tetragonal MoZr2Mg [P4/mmm, No. 123], neutral magnesium monovacancy (V(Mg)), 32 atoms per supercell, pure elements as reference by GAM (remark: doubtful: it includes the strain energy of another functional's geometry) → defect formation energy 2.7 eV
Heusler Fe2MnSi, substitutional lutetium impurity at the manganese site (Lu(Mn)), site fraction 1/8 by PBEsol+DMFT → largest screened d-shell local moment in the paramagnetic phase 2.802 Bohr magnetons, largest unscreened (instantaneous) d-shell local moment 3.118 Bohr magnetons
BeCdHgTe3 [Cm] by PET-MAD-S 1.6 (machine-learned potential) → GH 18.96 GPa, VRH-averaged elastic modulus E 49.67 GPa, νH 0.309, longitudinal wave speed cL in a polycrystal 3.276 km/s, aggregate shear-wave velocity VS 1.721 km/s, elastic-constant Debye temperature TD 183.5 K
tetragonal Al3AuNi4 [P4/mmm, No. 123], neutral gold monovacancy (V(Au)), 32 atoms per supercell, pure elements as reference by rMS-RPBEl (remark: doubtful: it includes the strain energy of another functional's geometry) → defect formation energy 2.0 eV